SCAN predicts that tetragonal LLF has an E_f of -4.01 eV atom⁻¹.
PBEsol predicts that cesium silver indium chloride double perovskite has an E_f of -1.45 eV atom⁻¹.
MACE-MPA-0 (a learned potential that was trained on PBE), at its own relaxed structure and not DFT's gives rutile magnesium fluoride an E_f of -3.52 eV atom⁻¹. In the lab, it shows a formation enthalpy of -1124.2 kJ/mol, or -3.884 eV/atom (sellaite, 298 K).
optB88-vdW predicts that LuCo3B2 (P6/mmm) has an E_f of -0.53 eV atom⁻¹.
BEEF-vdW gives L12 NbRh3 an E_f of -0.52 eV atom⁻¹.
MS2 gives TbInO3 (P63cm) an E_f of -2.61 eV atom⁻¹.
rev-vdW-DF2 gives cubic potassium manganese trifluoride an E_f of -2.68 eV atom⁻¹.
SCAN predicts that Na3Sn2ClF6 (R-3c) has an E_f of -2.58 eV atom⁻¹.
MS2 gives Nb3Se5Cl7 (P21/m) an E_f of -1.08 eV atom⁻¹.
PBE gives A15 Zr3Au an E_f of -0.36 eV atom⁻¹.
revPBE gives luberoite (Pt5Se4) an E_f of -0.26 eV atom⁻¹. When Pt5Se4 (P21/c) is measured, the formation enthalpy is -265.4 kJ/mol, or -0.3056 eV/atom (298 K).
BEEF-vdW predicts that perovskite KCuF3 (I4/mcm) has an E_f of -2.22 eV atom⁻¹.
r²SCAN+rVV10 predicts that Cs2MgSn3Se8 (P212121, no. 19) has an E_f of -0.89 eV atom⁻¹.
PBEsol gives CrOCl (Pmmn) an E_f of -1.60 eV atom⁻¹. Experimentally, CrOCl (Pmmn) has a formation enthalpy of -566.47 kJ/mol (298 K).
LAK predicts that scheelite-type strontium molybdate has an E_f of -2.86 eV atom⁻¹. Experimentally, SrMoO4 (I41/a) has a formation enthalpy of -371.3 kcal/mol (298 K).
rVV10 gives molybdenum borocarbide (Cmcm, no. 63) an E_f of -0.19 eV atom⁻¹.